First-principles data

Q: What does r2SCAN give for Ti2AgAl [P4/mmm]?
A: The reflectance at 450 nm is 55 %, the reflectance at 550 nm is 52 %, the reflectance at 633 nm is 53 % and the reflectance at 650 nm is 53 %.